Calculations on ZnYAsO (100) in No. 129 (against: CdTe) with band alignment (HSE06, as a correction to r²SCAN+rVV10) yield a barrier for electrons from CdTe by HSE06 of 1.80 eV, a barrier for holes from CdTe by HSE06 of -1.56 eV and a limiting barrier from CdTe by HSE06 of -1.56 eV.

Calculations on ordered Mg0.5Cd0.5Te (100) in No. 115 (against: CdTe) with band alignment (HSE06, as a correction to r²SCAN+rVV10) yield a barrier for electrons from CdTe by HSE06 of 0.41 eV, a barrier for holes from CdTe by HSE06 of 0.34 eV and a limiting barrier from CdTe by HSE06 of 0.34 eV.